According to DFT (r2SCAN), ZrReGe (P-62m) has a bulk elastic modulus of 210 GPa. According to DFT (r2SCAN), orthorhombic DyZr<sub>3</sub>Ir<sub>2</sub> (Pmc2<sub>1</sub>) has a density of 10.67 g/cc, an energy relative to the most stable decomposition products of 16 meV per atom and an electronic density of states at the Fermi level N(E<sub>F</sub>) of 0.81 per eV per atom. At the DFT (r2SCAN) level, hexagonal KNi<sub>2</sub>Ga<sub>9</sub> (P-62m) shows a net spin moment of 0.00 Bohr magnetons per atom. At the DFT (r2SCAN) level, cubic VMo<sub>3</sub>(221) (Fm-3m) shows a workfunction of 4.08 eV. At the r2SCAN+U level, 2H-AgFeO<sub>2</sub> shows a net spin moment of 0.00 Bohr magnetons per atom. At the strained cells' stresses (r2SCAN+rVV10) level, rhombohedral ZnInPS (R3m) shows a longitudinal elastic constant c<sub>l</sub> (input to AMSET) of 114 GPa. At the DD-r2SCANH with spin-orbit coupling level, monoclinic Mg<sub>2</sub>Si<sub>2</sub>As<sub>3</sub>P (C2) shows a computed bandgap of 2.02 eV. At the r2SCAN+U level, tetragonal Ag<sub>2</sub>MgO<sub>4</sub> (I4<sub>1</sub>/amd) shows an average volume per atom of 13.4 Å3/atom.